First-principles data

formula & method & remark & result \\
\hline
amorphous Al40Si40Ca20 oxide & r2SCAN+rVV10 & a learned potential made the glass; this method failed its lab check; its conductivities tend to be low & thermal conductivity at 100 K from Allen-Feldman theory 0.465 W/m·K; thermal conductivity at 150 K from Allen-Feldman theory 0.658 W/m·K; thermal conductivity at 200 K from Allen-Feldman theory 0.793 W/m·K; thermal conductivity at 250 K from Allen-Feldman theory 0.889 W/m·K; thermal conductivity at 400 K from Allen-Feldman theory 1.05 W/m·K; thermal conductivity at 500 K from Allen-Feldman theory 1.11 W/m·K \\
a-HfO$_2$-Nb$_2$O$_5$ (molar ratio 78.8:21.2) & r2SCAN+rVV10 & a learned potential made the glass; this method failed its lab check; its conductivities tend to be low & thermal conductivity at 600 K from Allen-Feldman theory 1.00 W/m·K \\
amorphous Sb41Te59 & r2SCAN+rVV10 & a learned potential made the glass; this method failed its lab check; its conductivities tend to be low & thermal conductivity at 600 K from Allen-Feldman theory 0.162 W/m·K \\
a-Te$_{60}$Si$_{23}$As$_{17}$ & r2SCAN+rVV10 & a learned potential made the glass; this method failed its lab check; its conductivities tend to be low & thermal conductivity at 600 K from Allen-Feldman theory 0.118 W/m·K \\